Task: estimate the PBE0-D3(BJ) on r²SCAN+rVV10 geometries result for one H2 molecule in amorphous InGaZnO4 (at one cell's lowest site, centred 2.04 Å from the nearest atom of the undisturbed glass, closest contact H to O 1.99 Å) (remark: not checked against measurements; a learned potential made the glass; bonds of the glass change; for the intact gas, which may also react with the glass).
Answer: solution energy (from the free gas, negative if bound) 0.21 eV

Q: What does r²SCAN+rVV10 on rescaled rev-vdW-DF2 geometries give for C_Ni in NiSi(010) (Ni/Si-terminated, site depth 3.3 Å) (axes b < a < c, C relaxes off the site) (remark: the same calculation in rev-vdW-DF2 missed its lab check on pure metals)?
A: The substitution energy (C taken from gaseous CH4 minus 2 H2, Ni returned to ferromagnetic solid Ni) is 4.48 eV and the segregation energy (from the like site 5.0 Å deep, negative if this site is favored) is -0.24 eV.

Task: estimate the harmonic transition-state theory on r²SCAN+rVV10//rev-vdW-DF2 result for SiCl2I2* → SiCl2I* + I* on Si-terminated TiSi(210) (b < c < a) (remark: the same calculation in rev-vdW-DF2 missed its lab check on barriers; an adsorbate has partly split; the barrier may be too low, as DFT didn't follow the whole path; it probably has a faster way to split).
Answer: log10 of the forward rate constant in s⁻¹ (200 °C) 11.8, log10 of the forward rate constant in s⁻¹ (300 °C) 11.9 and log10 of the forward rate constant in s⁻¹ (400 °C) 12.0

Task: estimate the r²SCAN on r²SCAN+rVV10 geometries result for a surface Si atom (bonded to O and 2 Si, and to F of the adsorbate; 1.5 Å below the adsorbate-free surface's top heavy atom) beside reacted XeF2 (split into Xe (with no bond to the surface) and 2 × F (on Si)) on Si(100)-(2×1), with one OH and one H on each dimer, and every OH on the same side of the row (coverage 0.85 per nm²) (remark: other products may be lower).
Answer: Bader charge of Si (ground state) 1.52 e and Bader charge of Si (with the core hole, counting its charge) 0.89 e

Task: estimate the r²SCAN molecular dynamics result for the recoil ejection of Cu from the surface of initially bare Cu(111), then modified (added H: 13.7 per nm²) (kick along the outward normal to the Cu atom, which has 9 Cu-Cu and 3 Cu-H bonds to the surface and lies 0.79 Å below the highest atom, 0.66 nm² cell at 0 K) (remark: not checked against measurements).
Answer: outward kinetic energy left to the Cu once it has escaped (estimated after a recoil of 5.653 eV) 0.16 eV and outward kinetic energy left to the Cu once it has escaped (estimated after a recoil of 7.633 eV) 2.24 eV

Q: What does rev-vdW-DF2//r²SCAN+rVV10 give for the reaction Ru(PhEt)(Et-chd) → Ru(PhEt)* + Et-chd (Ru(PhEt)(Et-chd) = (1-ethyl-1,4-cyclohexadiene)(ethylbenzene)ruthenium) at a full inhibitor layer of bis(dimethylamino)dimethylsilane (bound by SiMe2(NMe2)2 + H* → SiC4H12N* + C2H7N; 2.1 per nm²), less one molecule per cell, on amorphous SiO2 with 4.1 OH/nm² (1.45 nm² cell) (remark: not checked against measurements; from a constrained structure, not a true saddle; one patch of a glass that a learned potential made; the constraint may raise the top; the products lie above the transition state; the reference layer relaxed to a lower form; the slab has a lower form)?
A: The transition-state energy (relative to the separated reactants) is 2.46 eV and the shift of the transition-state energy by the inhibitor (inhibited less uninhibited surface, each at its best site) is 2.05 eV.

Q: What does RPBE//rev-vdW-DF2 give for the reaction Mo((CH3)3CN)2(N(CH3)2)(NH2)* + H* → Mo((CH3)3CN)2(NH2)* + HN(CH3)2* on Mo/N-terminated β-Mo2N(001) (remark: this method puts whole depositions too far uphill; the program warned about an electronic state)?
A: The reaction energy (each species adsorbed separately) is 0.20 eV.

Q: What does harmonic transition-state theory on optB88-vdW//rev-vdW-DF2 give for the reaction Ti(CH3CH(CH3)O)2(NH)* → Ti(CH3CH(CH3)O)2N* + H* on N/Ti-terminated TiN(100) (remark: the same calculation in rev-vdW-DF2 missed its lab check on barriers)?
A: The log10 of the forward rate constant in s⁻¹ (200 °C) is -0.4, the log10 of the forward rate constant in s⁻¹ (300 °C) is 1.7, the log10 of the forward rate constant in s⁻¹ (400 °C) is 3.3 and the log10 of the backward rate constant in s⁻¹ (300 °C, per site at unit coverages) is 7.0.

Q: What does RPBE//r²SCAN+rVV10 give for the reaction O-H* + AlMe2(OiPr) → O-AlMe(OiPr)* + CH4 (first ligand exchange) on hydroxylated monoclinic HfO2(001), with 7.6 bridging OH per nm² (1.06 nm² cell) (remark: not checked against measurements)?
A: The adsorption energy before reaction (negative if bound) is -0.73 eV, the reaction energy (from the separated reactants to the separated products) is -1.35 eV, the reaction energy (from the separated reactants to the separated products, at the best site found) is -2.67 eV, the reaction energy (from the separated reactants to the adsorbed products, before desorption) is -1.27 eV and the desorption energy of the gaseous product is -0.08 eV.

Q: What does LDA give for layered hexagonal (held flat) ZnO with Li on 25% of the cation sites and Sc on 25% of the cation sites (stress-free, one quasi-random Zn24Li12Sc12O48 cell) (remark: not checked against measurements)?
A: The energy relative to the wurtzite phase is 0.5 meV per formula unit.

Q: What does PBEsol give for perovskite-phase SrSnO3 ((111) film at 0% biaxial strain, space group Pnma, pseudocubic axes a ≤ b ≤ c, single domain at 0 K and fixed strain) (remark: not checked against measurements)?
A: The mean static permittivity is 17.2, the static permittivity normal to the film is 17.8, the static permittivity along a is 18.0, the static permittivity along b is 16.8 and the static permittivity along c is 16.8.

Q: What does optB86b-vdW on r²SCAN geometries give for the point defect Ni_Al in scandium trialuminide in Pm-3m (rich limits set by the pure elements or spontaneous vacancies, ignoring other compounds) (remark: not checked against measurements)?
A: The solution energy (Al-rich, Ni from bulk Ni) is -0.29 eV and the solution energy (Sc-rich, Ni from bulk Ni) is -0.93 eV.

Task: estimate the r²SCAN with HSE06 band edges result for the point defect P_i in alpha-germanium (remark: an unsure finite-size correction; a lower state may be missing; spin-orbit coupling matters here, and is left out; a charge may not be stable; this method missed its lab check).
Answer: transition level above valence band (+1/0) 0.37 eV, transition level below conduction band (+1/0) 0.39 eV, transition level above valence band (0/-1) 0.56 eV and transition level below conduction band (0/-1) 0.19 eV

Task: estimate the r²SCAN+rVV10 result for the etch step (*N)2(*NH)SiF + PF3(g) → (*N)2SiF2 + *NH(PF2) (PF3 breaking the Si-N back bond (to *NH)) on (0001) surface of β-Si3N4 with 6.0 NH2 nm⁻² and 6.0 NH nm⁻² (1.50 nm² cell) (remark: not checked against measurements).
Answer: reaction energy (from the separated reactants to the product) 2.56 eV

Task: estimate the RPBE//rev-vdW-DF2 result for the dissociation of adsorbed N2H4 into 2 adsorbed NH2 on Mo(110) at a Cp precoverage of 1.7 nm⁻² (1.75 nm² cell) (remark: any barrier to entering the layer is left out).
Answer: energy of the transition state relative to the gas-phase reactant -0.27 eV

Q: What does harmonic transition-state theory on rev-vdW-DF2 give for the reaction Ru(EtCp)* + O* → Ru* + cyclo[C(CH2CH3)(O)CHCHCHCH]* on Ru(10-15) (remark: this method missed its lab check on barriers; the saddle is only one stage's, and another may be higher; the barrier may be far too high, as the path may not begin at the reactant's lowest pose; DFT didn't follow the whole path)?
A: The log10 of the forward rate constant in s⁻¹ (200 °C, per site at unit coverages) is -15.7, the log10 of the forward rate constant in s⁻¹ (300 °C, per site at unit coverages) is -10.7, the log10 of the forward rate constant in s⁻¹ (400 °C, per site at unit coverages) is -7.2 and the log10 of the backward rate constant in s⁻¹ (300 °C, per site at unit coverages) is 5.7.